Computed values

| Compound | System | Theory | Remark | Result |
|---|---|---|---|---|
| gaseous RuH2Cl | name: chlorodihydridoruthenium | ωB97X-D3(BJ) | a species has a lower, rearranged form | ruthenium–hydrogen distance (centre to ligand) 1.534 Å; r(Ru-Cl) 2.174 Å; chlorine–ruthenium–hydrogen angle 97 deg; angle subtended at Ru by two H atoms 71 deg |
| gas-phase ligand exchange Ru(EtCp)(dmpd) + AlH3 → RuH(dmpd) + AlH2(EtCp) | dmpd: 2,4-dimethylpentadienyl | ωB97X-D3(BJ) | - | interatomic distance R(Ru-H) of the newly created bond in the first product 1.64 Å; Ru–H Mayer bond order in the first product (new bond) 0.88; net atomic charge of Ru in the first product by Hirshfeld partitioning 0.33 e; Al-C bond length in the second product (bond formed by the reaction) 2.22 Å; Mayer bond order (MBO) of the newly formed Al–C bond in the second product 1.87; Hirshfeld atomic charge of Al in the second reaction product 0.39 e |
| gaseous RuH(PF3)⁻ | triplet, anion of: hydrido(trifluorophosphine)ruthenium | ωB97X-D3(BJ) | - | r(Ru-H) 1.758 Å; r(Ru-P) 2.096 Å; hydrogen–ruthenium–phosphorus angle 180 deg |
| gas-phase ligand exchange RuCp2 + AlH3 → RuHCp + AlH2Cp | - | ωB97X-D3(BJ) | - | interatomic distance R(Ru-H) of the newly created bond in the first product 1.66 Å; Ru–H Mayer bond order in the first product (new bond) 0.91; net atomic charge of Ru in the first product by Hirshfeld partitioning 0.30 e; Al-C bond length in the second product (bond formed by the reaction) 2.23 Å; Mayer bond order (MBO) of the newly formed Al–C bond in the second product 1.88; Hirshfeld atomic charge of Al in the second reaction product 0.40 e |